| Compound | Symmetry | Case | Functional | Remark | Result |
|---|---|---|---|---|---|
| amorphous SiO2 with 4.1 OH per nm² | - | band of the antisymmetric N-C stretch of CH3 bonded to N (mixed with the rock of CH3 bonded to N; one mode per cell) at the reacting site after the step O-H* + SiMe3(NMe2) → O-SiMe2(NMe2)* + CH4, 1.5 nm² cell | rev-vdW-DF2 | such values missed their lab check in r2SCAN+rVV10; one small patch, and a learned potential made the glass; the product may have lower forms | harmonic frequency 1029 1/cm |
| clean Si(001)-2×1 | - | band of the rock of SiH2 bonded to Cl and Si (mixed with the motion of the slab's own bonds; one mode per cell) at the reacting site after the step SiH3Cl(g) → SiH2Cl* + H* (at the two atoms of one dimer (bare Si and bare Si)), 2.4 nm² cell | r2SCAN+rVV10 | the product may have lower forms | harmonic frequency 492 1/cm; harmonic vibrational frequency upon H-to-D isotopic substitution 416 1/cm |
| 4H-SiC | P63mc | complex formed by interstitial H and Si-site vanadium, 4H polytype, charge 0, Cs symmetry, local vibrational mode: the 2nd highest of 3, a bend or wag of H across its bond to C | r2SCAN | - | harmonic vibrational frequency 1324 1/cm; ω_harm (defect H → D) 1003 1/cm; harmonic LVM frequency ω with ¹³C instead of ¹²C at one C neighbor 1.11 Å from the defect H atom 1320 1/cm |
| β-Si3N4(0001) with 6.0 NH2/nm² and 6.0 NH/nm² | - | band of the antisymmetric deformation of CH3 bonded to Si (2 modes per cell) at the reacting site after the step N-H* + SiMe2(NMe2)2 → N-SiMe(NMe2)2* + CH4, in-plane cell area of 1.5 nm² | r2SCAN+rVV10 | such values missed their lab check in r2SCAN+rVV10; the product may have lower forms | intensity-weighted ⟨ν̃_harm⟩ 1453 1/cm; harmonic vibrational frequency upon H-to-D isotopic substitution 1049 1/cm |
| monoclinic HfO2 | P21/c | complex formed by interstitial N and Hf-site Si (N(i)–Si(Hf)), charge -1, at a 4-fold site of O, C1 symmetry, local vibrational mode: the 3rd highest of 4, mainly a stretch of O-Si | r2SCAN | its lab check passed, but had no case like this | harmonic vibrational frequency 897 1/cm; wavenumber ν̃ in the harmonic approximation (Si-30 replacing Si-28 on the defect's Si site) 893 1/cm |
| sapphire (Al2O3) | - | complex formed by Al-site Ca and Al-site C (Ca(Al)–C(Al)), charge -2, C1 symmetry, local vibrational mode: the 2nd highest of 2, mainly a stretch of O-C | RPBE at r2SCAN's lattice | its lab check passed, but had no case like this | harmonic vibrational frequency 966 1/cm |